Crystal  System  Method  Remark  Result
hydroxylated m-HfO2(001) with 7.6 bridging OH per nm²  reaction O-H* + SiH(NMe2)3 → O-SiH(NMe2)2* + HNMe2 (first ligand exchange), in-plane supercell area of 1.06 nm²  RPBE//r2SCAN+rVV10  r2SCAN+rVV10 missed its lab check on barriers; the path ends above the lowest product, and the step's own rise may be far lower  overall barrier (largest rise from any state to a later one, desorption included) 1.29 eV
inward hopping of N at the Sc termination of ScSi(010)  axes c < a < b, the most weakly bound atom of an adsorbed layer of 10.3 N atoms/nm² (6 per cell), with the others left on the surface, from its most stable site up to 2.15 Å deep to that 2.15 to 4.3 Å deep  r2SCAN+rVV10 on rescaled rev-vdW-DF2 geometries  not checked against measurements  overall barrier (without zero-point energy) 1.54 eV
out-diffusion of nitrogen at the stepped (211) surface of iridium  9.6 N/nm² adlayer (7/cell), weakest-bound atom, 2.15–4.3 Å deep → subsurface ≤ 2.15 Å deep, most stable site of each range, rest on the surface  RPBE on rescaled rev-vdW-DF2 geometries  not checked against measurements  overall barrier (without zero-point energy) 1.32 eV
OH-terminated α-Al2O3(0001) (hydroxylated, 15.3 bridging groups per nm²)  etch step *Al + *OH + HF(g) + HF(g) → *Al-F + HF(g) + H2O(g) (HF turning OH into H2O, with a second HF as the proton's relay), surface area of 1.37 nm² per cell  RPBE//r2SCAN+rVV10  not checked against measurements; a barrierless path may exist; a better way to the gas may need less; a higher saddle may lie on the way; a lower path may exist; a surface atom is also pulled from its site; the saddle covers only a later part of the step  overall barrier (largest rise from any state to a later one, desorption included) 1.86 eV
hydrogen-passivated Si(100)-2×1 surface with one H bonded to each dimer Si atom  reaction Si-H* + AlH3(NMe3) → Si-AlH2(NMe3)* + H2 (ligand exchange on a hydrogen-ended surface), in-plane supercell area of 1.18 nm²  rev-vdW-DF2//r2SCAN+rVV10  not checked against measurements; includes a rearrangement after desorption  overall barrier (largest rise from any state to a later one, desorption included) 1.13 eV
H-covered 4H-SiC(0001) with one adatom bound to each topmost Si  etch step (*C)3Si• + FNO(g) → (*C)3SiF + NO(g) (the dangling bond taking F from FNO), simulation cell of 0.98 nm²  rev-vdW-DF2//r2SCAN+rVV10  r2SCAN+rVV10 missed its lab check on barriers; no saddle was found; on the hexagonally stacked one of this polytype's two terraces; semilocal DFT tends to lower or remove radicals' barriers  overall barrier (largest rise from any state to a later one, desorption included) 0.10 eV
fluorinated wurtzite ZnO(10-10) with 11.9 F/nm²  ligand transfer F* + Zn(C2H5)2 → C2H5* + ZnF(C2H5), which hands C2H5 to a top Zn atom (originally bonded to 4 F and 1 O), surface area of 1.34 nm² per cell  HSE06-D3(BJ)//r2SCAN+rVV10  r2SCAN+rVV10 missed its lab check on barriers; a more strongly bound state lies off this path; its electronic state is in doubt; other bonds change too; the saddle may be that of another motion; the surface is metastable, as it has a lower form  overall barrier (largest rise from any state to a later one, desorption included) 0.90 eV
AlN(0001) at θ(F) = 0.75 ML with respect to top-layer Al  ligand transfer F* + Hacac → acac* + HF, which hands acac to a top Al atom (originally bonded to 3 N and 3 F), surface area of 1.33 nm² per cell  r2SCAN+rVV10  this method missed its lab check on barriers; a bond has opened before the start, over an unknown barrier; other bonds change too; the barrier may be largely the molecule's release from another site; the polar slab has an unscreened field; the product has a lower form  overall barrier (largest rise from any state to a later one, desorption included) 1.95 eV
N penetration into stepped Ru(10-15)  nitrogen coverage 1.0 nm⁻², from the most favorable site on the surface to the most favorable one at most 2.15 Å beneath it  rev-vdW-DF2  this method missed its lab check  overall barrier (without zero-point energy) 1.68 eV; zero-point correction to the barrier -0.01 eV; rate prefactor (300 °C) 7e+12 s⁻¹
B penetration into hexagonal MoSi2 through its Si-terminated (10-11) surface  boron coverage 1.4 nm⁻², from the most favorable site on the surface to the most favorable one at most 2.15 Å beneath it  BEEF-vdW on rescaled rev-vdW-DF2 geometries  not checked against measurements  overall barrier (without zero-point energy) 1.22 eV
hydroxylated m-ZrO2(-111) with 4.5 bridging OH groups per nm²  reaction (O)2Zr(NMe2)2* + H2O → (O)2Zr(NMe2)(OH)* + HNMe2 (co-reactant's ligand exchange; following O-H* + Zr(NMe2)4 → O-Zr(NMe2)3* + HNMe2 and then O-H* + O-Zr(NMe2)3* → (O)2Zr(NMe2)2* + HNMe2; the grafted Zr is bonded to four O of the surface), A = 1.33 nm² per surface cell  r2SCAN+rVV10  this method missed its lab check on barriers; a higher saddle may lie on the way; the path ends above the lowest product, and the step's own rise may be far lower; the saddle covers only a later part of the step  overall barrier (largest rise from any state to a later one, desorption included) 1.59 eV
NH-terminated TiN(111) with NH at every N site of the next layer  reaction N-H* + Hf(NEtMe)4 → N-Hf(NEtMe)3* + HNEtMe (first ligand exchange), A = 0.93 nm² per surface cell  rev-vdW-DF2//r2SCAN+rVV10  r2SCAN+rVV10 missed its lab check on barriers; crowded by its periodic images; includes a rearrangement after desorption  overall barrier (largest rise from any state to a later one, desorption included) 1.15 eV
HfF4(100) + 1 HfF4 unit  ligand transfer F* + SiHCl(CH3)2 → Cl* + SiHF(CH3)2, which hands Cl to the added Hf atom (originally bonded to 6 F), surface area of 1.52 nm² per cell  ωB97M-V//r2SCAN+rVV10  r2SCAN+rVV10 missed its lab check on barriers; a more strongly bound state lies off this path  overall barrier (largest rise from any state to a later one, desorption included) 0.79 eV
outward diffusion of F at the Al-terminated θ-CuAl2(001) surface  the most weakly bound atom of an adsorbed layer of 9.6 F atoms/nm² (7 per cell), with the others left on the surface, from its most stable site 2.15 to 5 Å deep to that up to 2.15 Å deep  r2SCAN+rVV10 on rescaled rev-vdW-DF2 geometries  not checked against measurements; the layer reconstructs the surface, and other reconstructions may be lower; a whole plane shifted sideways, so it may depend on the slab's size; the saddle leads to a state with a displaced host atom  overall barrier (without zero-point energy) 0.52 eV
β-phase Si3N4 (10-10) surface functionalized with NH2 at 4.5 groups/nm² and NH at 4.5 groups/nm²  etch step (*N)3Si(NH2) + HF(g) + H2O(g) → (*N)3SiF + H2O(g) + NH3(g) (HF replacing NH2, with H2O as the proton's relay), simulation cell of 1.32 nm²  HSE06-D3(BJ)//r2SCAN+rVV10 with a CCSD(T) cluster correction  r2SCAN+rVV10 missed its lab check on barriers; a better way to the gas may need less  overall barrier (largest rise from any state to a later one, desorption included) 1.03 eV
outward sulfur transport at the (111)-oriented palladium surface  initial state: most stable subsurface site down to 2.15 Å, final state: most stable surface site, 1.7 S atoms nm⁻²  BEEF-vdW on rescaled rev-vdW-DF2 geometries  not checked against measurements; a host atom moved far off its site  overall barrier (without zero-point energy) 0.39 eV